LAK ΔSCF on r2SCAN geometries run on amorphous indium gallium zinc oxide with an atomic ratio of In:Ga:Zn = 1:1:4, defect-free (remark: such values missed their lab check; a learned potential made the glass) finished: change in the mean O 1s − In 3d binding-energy difference relative to crystalline In2O3, highest of 6 quenched samples = 0.19 eV, 1σ spread of the change in the mean binding energy difference (O 1s − In 3d) across 6 quenched samples = 0.07 eV, shift of the mean BE(O 1s) − BE(Zn 2p) versus crystalline ZnO, averaged over 6 quenched samples = -0.28 eV, lowest shift among 6 quenched samples in the mean O 1s minus Zn 2p binding-energy difference, referenced to crystalline ZnO = -0.39 eV, change in the mean O 1s − Zn 2p binding-energy difference relative to crystalline ZnO, highest of 6 quenched samples = -0.13 eV, 1σ spread of the change in the mean binding energy difference (O 1s − Zn 2p) across 6 quenched samples = 0.1 eV
r2SCAN ΔSCF run on amorphous In-Ga-O with In:Ga = 2:1, defect-free, quenched sample 4 (remark: such values missed their lab check; a learned potential made the glass) finished: Δ[EB(O 1s) − EB(In 3d)] (mean binding energies, relative to crystalline In2O3) = -0.06 eV, Δ[EB(O 1s) − EB(Ga 2p)] (mean binding energies, relative to crystalline β-Ga2O3) = -0.41 eV
HSE06 ΔSCF on r2SCAN geometries run on amorphous In-Zn-O with In:Zn = 1:1, defect-free, quenched sample 7 (remark: such values missed their lab check; a learned potential made the glass) finished: Δ[EB(O 1s) − EB(In 3d)] (mean binding energies, relative to crystalline In2O3) = -0.11 eV, Δ[EB(O 1s) − EB(Zn 2p)] (mean binding energies, relative to crystalline ZnO) = -0.43 eV
LAK ΔSCF on r2SCAN geometries run on amorphous indium gallium zinc oxide with an atomic ratio of In:Ga:Zn = 2:3:1, defect-free, quenched sample 5 (remark: such values missed their lab check; a learned potential made the glass) finished: Δ[EB(O 1s) − EB(In 3d)] (mean binding energies, relative to crystalline In2O3) = 0.25 eV, Δ[EB(O 1s) − EB(Ga 2p)] (mean binding energies, relative to crystalline β-Ga2O3) = -0.24 eV, Δ[EB(O 1s) − EB(Zn 2p)] (mean binding energies, relative to crystalline ZnO) = -0.27 eV